MoCo₆Si₆ in No. 191
functional: DFT-PBE
second-order elastic constant C33: 507.8 GPa
second-order elastic constant C44: 123.7 GPa

MoB₂ in No. 194
functional: DFT-PBEsol
second-order elastic constant C33: 886.7 GPa
second-order elastic constant C44: 258.3 GPa
Hill-averaged Poisson ratio: 0.198
v_L (polycrystal): 9.310 km/s
polycrystalline shear wave velocity: 5.716 km/s
Debye temperature from elastic wave velocities: 890.2 K
expt.: MoB2 (phase not stated): Debye temperature = 534 K (calorimetric, low-temperature heat capacity)

Ta2NbC3 in I4/mmm
functional: DFT-PBE
second-order elastic constant C33: 688.5 GPa
second-order elastic constant C44: 168.6 GPa

Cu2InAlO4 in P-3m1
functional: DFT-PBEsol
second-order elastic constant C33: 451.4 GPa
second-order elastic constant C44: 25.81 GPa
Hill-averaged Poisson ratio: 0.354
v_L (polycrystal): 6.075 km/s
polycrystalline shear wave velocity: 2.889 km/s
Debye temperature from elastic wave velocities: 425.9 K

Pt₃Pa in No. 194
functional: DFT-PBEsol
second-order elastic constant C33: 314.0 GPa
second-order elastic constant C44: 40.90 GPa
Hill-averaged Poisson ratio: 0.369
v_L (polycrystal): 4.068 km/s
polycrystalline shear wave velocity: 1.854 km/s
Debye temperature from elastic wave velocities: 239.3 K

kesterite ZnAg₂SiSe₄
functional: DFT-PBE
second-order elastic constant C33: 61.20 GPa
second-order elastic constant C44: 22.05 GPa
Hill-averaged Poisson ratio: 0.348
v_L (polycrystal): 3.779 km/s
polycrystalline shear wave velocity: 1.822 km/s
Debye temperature from elastic wave velocities: 208.9 K

Al₃CuTi in No. 156
functional: DFT-PBEsol
second-order elastic constant C33: 199.4 GPa
second-order elastic constant C44: 48.32 GPa
Hill-averaged Poisson ratio: 0.290
v_L (polycrystal): 6.514 km/s
polycrystalline shear wave velocity: 3.545 km/s
Debye temperature from elastic wave velocities: 464.8 K

Sn₂CGe in No. 160
functional: DFT (LDA)
second-order elastic constant C33: 180.0 GPa
second-order elastic constant C44: 41.41 GPa
Hill-averaged Poisson ratio: 0.271
H_V (empirical estimate): 6.374 GPa

Ag3Cl2F in I4/mmm
functional: DFT-PBE
second-order elastic constant C33: 59.79 GPa
second-order elastic constant C44: 3.31 GPa
ω_max(Γ) of the simulation cell: 261.0 cm^-1
Hill-averaged Poisson ratio: 0.423
v_L (polycrystal): 3.006 km/s
polycrystalline shear wave velocity: 1.096 km/s

NaCsF₂ in No. 166
functional: DFT-PBE
second-order elastic constant C33: 51.54 GPa
second-order elastic constant C44: 15.22 GPa
Hill-averaged Poisson ratio: 0.336
v_L (polycrystal): 3.203 km/s
polycrystalline shear wave velocity: 1.594 km/s
Debye temperature from elastic wave velocities: 195.8 K

LaSi₂TaO₈ in No. 119
functional: DFT-PBE
second-order elastic constant C33: 429.1 GPa
second-order elastic constant C44: 54.62 GPa
Hill-averaged Poisson ratio: 0.330
v_L (polycrystal): 6.824 km/s
polycrystalline shear wave velocity: 3.435 km/s
Debye temperature from elastic wave velocities: 499.9 K

MgBe₃ in No. 187
functional: DFT-PBEsol
second-order elastic constant C33: 211.9 GPa
second-order elastic constant C44: 94.09 GPa

Cr₂WNbN₂ in No. 129
functional: DFT-PBE
second-order elastic constant C33: 503.6 GPa
second-order elastic constant C44: 75.02 GPa
Hill-averaged Poisson ratio: 0.305
v_L (polycrystal): 6.821 km/s
polycrystalline shear wave velocity: 3.614 km/s
Debye temperature from elastic wave velocities: 540.9 K

Hf₃CN₂ in No. 164
functional: DFT-PBEsol
second-order elastic constant C33: 491.6 GPa
second-order elastic constant C44: 218.0 GPa
Hill-averaged Poisson ratio: 0.218

SnZnO₃ in No. 155
functional: DFT-PBE
second-order elastic constant C33: 230.8 GPa
second-order elastic constant C44: 46.80 GPa
Hill-averaged Poisson ratio: 0.350
v_L (polycrystal): 5.815 km/s
polycrystalline shear wave velocity: 2.792 km/s
Debye temperature from elastic wave velocities: 409.3 K

Sn₂KRbO₃ in No. 166
functional: DFT (LDA)
second-order elastic constant C33: 66.64 GPa
second-order elastic constant C44: 10.86 GPa
ω_max(Γ) of the simulation cell: 684.4 cm^-1
Hill-averaged Poisson ratio: 0.246
v_L (polycrystal): 3.785 km/s
polycrystalline shear wave velocity: 2.197 km/s

ZrTe in P-6m2
functional: DFT (LDA)
second-order elastic constant C33: 215.5 GPa
second-order elastic constant C44: 117.3 GPa

KRbGeF₆ in No. 156
functional: DFT-PBE
remark: doubtful
second-order elastic constant C33: 2.30 GPa
second-order elastic constant C44: 4.76 GPa
Hill-averaged Poisson ratio: 0.035
v_L (polycrystal): 1.998 km/s
polycrystalline shear wave velocity: 1.387 km/s
Debye temperature from elastic wave velocities: 177.0 K

VTa₂C₃ in No. 164
functional: DFT-PBE
second-order elastic constant C33: 528.5 GPa
second-order elastic constant C44: 231.1 GPa
Hill-averaged Poisson ratio: 0.229
v_L (polycrystal): 7.029 km/s
polycrystalline shear wave velocity: 4.166 km/s
Debye temperature from elastic wave velocities: 626.6 K

BiSbTeSe₂ in No. 160
functional: PBE+D3(BJ)
second-order elastic constant C33: 48.95 GPa
second-order elastic constant C44: 30.91 GPa
ω_max(Γ) of the simulation cell: 182.1 cm^-1
E_mix (ref. BiSbTe₃ and BiSbSe₃, both R3m): -19.41 meV per atom
Hill-averaged Poisson ratio: 0.243

Ta₂AsP in No. 187
functional: DFT-PBE
second-order elastic constant C33: 387.3 GPa
second-order elastic constant C44: 186.9 GPa

Ca₂BaNSb in No. 123
functional: DFT-PBEsol
second-order elastic constant C33: 101.6 GPa
second-order elastic constant C44: 30.35 GPa
Hill-averaged Poisson ratio: 0.197

RuTiO₄ in No. 113
functional: DFT-PBE
second-order elastic constant C33: 311.0 GPa
second-order elastic constant C44: 108.6 GPa
Hill-averaged Poisson ratio: 0.324

Cu2OSe in P-4m2
functional: DFT-PBE
second-order elastic constant C33: 204.3 GPa
second-order elastic constant C44: 2.31 GPa